| Compound | Symmetry | System | Theory | Work function [eV] |
|---|---|---|---|---|
| nickel digermanide (NiGe2) | Cmce | (221) face, spin-restricted | r²SCAN | 4.7 |